Simulation summary

1. a-InZnO (In:Zn = 2:1), O atom (bonded to 2 In and 1 Zn; to 3 In without the defect; 2.48 Å from the defect) at an O vacancy (charge +2; the missing O was bonded to 2 In and 2 Zn; nearest metals Zn at 2.0 Å, In at 2.2 Å, Zn at 2.3 Å, In at 2.4 Å and In at 3.6 Å): HSE06 on r2SCAN geometries (remark: such values missed their lab check; a learned potential made the glass; includes a lasting rearrangement of the glass) ¹⁷O quadrupole coupling constant (C_Q) -4.36 MHz
2. amorphous InGaZnO<sub>4</sub> generated with a cooling rate of 270 K/ps, In atom (bonded to 5 O; 2.68 Å from the defect) at two interstitial H from a split H2 (charge 0; as one H on metal and a hydroxyl; the metals nearest to either H are Zn at 1.7 Å, In at 2.1 Å, Zn at 2.5 Å, Zn at 2.5 Å and In at 2.7 Å): LAK on r2SCAN geometries (remark: such values missed their lab check, which had only other elements; a learned potential made the glass; the sign means little, as η is near 1) ¹¹⁵In nuclear quadrupole coupling constant (C_Q) -355 MHz
3. hexagonal lanthanum(III) oxide (P-3m1, #164), point defect Cr<sub>La</sub>, net spin 5 μB at charge -2 and 4 μB at charge -3: DD-r2SCAN (remark: one charge is never the lowest (negative U); the spin is unsure; it has rearranged away from the named sites; the host also self-traps holes; such values missed their lab check) E<sub>em</sub>^vert (h⁺ capture, initial q = -3) 4.37 eV
4. ordered Hf<sub>0.5</sub>Zr<sub>0.5</sub>O<sub>2</sub> (Pc, #7), Y<sub>Hf</sub>–Ti<sub>Hf</sub> pair, polar orthorhombic phase, Hf and Zr in alternate (001) planes, charge 0, spin 1/2, about C1 symmetry, nucleus: O with 2 Hf at 2.06 to 2.13 Å and 1 Zr at 2.18 Å, 2.7 Å from the atom with the most spin: PBEsol on HSE06 geometries (remark: a lower, rearranged state exists) ¹⁷O hyperfine coupling (A<sub>xx</sub> + A<sub>yy</sub> + A<sub>zz</sub>)/3 -4.87 MHz, electron–nuclear dipolar coupling constant T for ¹⁷O (A∥ = A<sub>iso</sub> + 2T) -10.3 MHz, ¹⁷O C<sub>Q</sub> 0.75 MHz, Voronoi atomic spin population ρ 0.065 electrons
5. H abstraction from N<sub>2</sub>H<sub>4</sub>* forming NH<sub>2</sub>NH* and H* on Ir(111) functionalized with 3.1 acac per nm², 1.61 nm² cell, acac: acetylacetonate: harmonic transition-state theory on r2SCAN+rVV10//rev-vdW-DF2 (remark: the same calculation in rev-vdW-DF2 missed its lab check on clean surfaces' barriers; the layer rearranges into a higher form than its reference, and a lower one may exist; the layer has a lower arrangement that the search missed; the barrier may be too high, as the path starts above the reactants' lowest state; the search may have missed a lower arrangement of the layer) log10 k<sub>f</sub>(200 °C) in s⁻¹ 5.2, log10 k<sub>f</sub>(300 °C) in s⁻¹ 6.7, log10 k<sub>f</sub>(400 °C) in s⁻¹ 7.7
6. cubic aluminum nitride (F-43m, #216), in shear on (111) along [1-10], other stresses relaxed: r²SCAN linear-elastic shear modulus 93 GPa
7. elementary step AlClI* + * → AlCl* + I* on Ni<sub>2</sub>Al<sub>3</sub>(10-11) with Al termination: harmonic transition-state theory on rev-vdW-DF2 (remark: this method missed its lab check on barriers) log10 k<sub>f</sub>(200 °C) in s⁻¹ 10.8, log10 k<sub>f</sub>(300 °C) in s⁻¹ 11.0, log10 k<sub>f</sub>(400 °C) in s⁻¹ 11.2, 300 °C reverse rate constant per site at unit coverages, log10(k/s⁻¹) 6.1
8. amorphous In-Ga-Zn oxide (In:Ga:Zn = 10:1:1), O atom (bonded to 4 In at 2.13 to 2.30 Å), defect-free, quenched sample 5: r2SCAN with semicore states (remark: such values missed their lab check; a learned potential made the glass) ¹⁷O quadrupole coupling constant (C_Q) -2.29 MHz
9. a-ZrO<sub>2</sub>-coated a-Al<sub>2</sub>O<sub>3</sub>, O atom (bonded to 3 Zr at 2.07 to 2.15 Å; 2.0 Å from the defect's centre; 3.9 Å into the amorphous ZrO2 from the interface) at an O vacancy (charge +2; 5.7 Å into the amorphous ZrO2 from the interface) in a stack: HSE06 (remark: one small model of the interface; includes a wider rearrangement of the stack) IAO-derived net atomic charge q(O) in the ground state -0.79 e
10. reaction Ru(CH3)Cp(CO)2* + H* → Ru(CH3)(CO)2* + CpH* on Ru(0001) precovered with 10.1 H per nm², 1.59 nm² cell: optB88-vdW//rev-vdW-DF2 (remark: the same calculation in rev-vdW-DF2 missed its lab check on clean surfaces' barriers; the layer rearranges into a higher form than its reference, and a lower one may exist; the search may have missed a lower arrangement of the layer; the path may rise further; only an estimate, as no saddle converged) E<sub>act</sub> vs. separately adsorbed reactants 2.71 eV
11. reaction Ni(EtCp)2* → Ni(EtCp)* + (EtCp)* on Al/Ni-terminated NiAl(110) precovered with 11.0 H per nm², 1.64 nm² cell: RPBE//rev-vdW-DF2 (remark: the reactant is unbound in this method, so this means little) E<sub>TS</sub> − E<sub>IS</sub>, with the adsorbed reactant as initial state 1.32 eV
12. CuCl<sub>2</sub> (001), reaction Cu(SMe2)2* + 2 Cl* → Cu vacancy + CuCl2(SMe2)2(g) at a top Cu atom (originally bonded to 4 Cl), 1.67 nm² cell: rev-vdW-DF2//r2SCAN+rVV10 (remark: not checked against measurements; a lower magnetic state may exist; a state may be metastable; its electronic state is in doubt) desorption energy (E<sub>des</sub>) of the etch product 1.85 eV